Within r2SCAN+rVV10, Ni2HfS4 (C2/m) is found to have a calculated band-gap energy of 0.4 eV.

Within DFT (PBE), K2PtI6 (Fm-3m) is found to have a volumetric mass density of 4.63 g/cm3, an energy relative to competing phases of 13 meV/atom and a cohesive energy (E_coh) of 2.43 eV per atom. In experiments on it, the density is 5.18 g/cm³.

Within hybrid DFT (HSE06), HgCdSe2 (P-4m2) is found to have a calculated band-gap energy of 0.6 eV.

orthorhombic CaHfF6 (Cmcm) was studied in DFT (r2SCAN), where its total magnetic moment per atom equals 0.0 μB/atom.

orthorhombic LaLuS3 (Cmcm) was studied in DFT (r2SCAN), where its volumetric mass density equals 5.76 g/cm3, its energy relative to competing phases equals -17 meV/atom and its cohesive energy (E_coh) equals 5.87 eV per atom.

BaZnAl (Imm2) was studied in DFT (r2SCAN), where its total magnetic moment per atom equals 0.0 μB/atom.

Within DFT (r2SCAN), AgGa2Te3I (Cm) is found to have a total magnetic moment per atom of 0.0 μB/atom.

orthorhombic Zn3MnO4 (Pmc2_1) was studied in r2SCAN+U+rVV10, where its total magnetic moment per atom equals 0.0 μB/atom.